| Compound | Space group | Case | Theory | N(E) within ~0.2 eV of EF [states/eV per atom] |
|---|---|---|---|---|
| Pd7In | I4/mmm | -4.5% uniaxial strain along [001], other dimensions held | WC | 1.210 |